Calculated properties

- TiV2W [P4/mmm]: r²SCAN net magnetic moment 0.62 μB/atom
- K3TlPa2Te6 [C2/m]: r²SCAN+rVV10 net magnetic moment 0.00 μB/atom
- U4Al7Si5 [I4/mmm, No. 139]: r²SCAN net magnetic moment 0.00 μB/atom
- NbCoIr2 [Amm2, No. 38]: r²SCAN net magnetic moment 0.00 μB/atom
- CsTlCuCl4 [P21/m, No. 11]: r²SCAN+rVV10 net magnetic moment 0.00 μB/atom
- C20H32Cl2MnN4O12 [P-1]: r²SCAN+rVV10 net magnetic moment 0.07 μB/atom
- Co5Ru [Amm2]: r²SCAN net magnetic moment 1.56 μB/atom
- HfTi4In3 [P4/mmm, No. 123]: r²SCAN net magnetic moment 0.00 μB/atom
- Ba3PdTe2O9 [P-3m1, No. 164]: r²SCAN net magnetic moment 0.00 μB/atom
- NaMnHfS3 [P21/m, No. 11]: r²SCAN net magnetic moment 0.00 μB/atom
- Fe2IrGa [P4/mmm, No. 123]: r²SCAN net magnetic moment 1.52 μB/atom
- Ce3Mn2P2N3 [I4/mmm, No. 139]: r²SCAN net magnetic moment 0.11 μB/atom
- La5AgPb3 [P63/mcm, No. 193]: r²SCAN net magnetic moment 0.22 μB/atom
- Zr2WB6 [P6/mmm]: r²SCAN net magnetic moment 0.05 μB/atom
- Zr3FeAl3Sn2 [P-62m, No. 189]: r²SCAN net magnetic moment 0.00 μB/atom
- Ti2Fe3Si [P63/mmc, No. 194]: r²SCAN net magnetic moment 0.67 μB/atom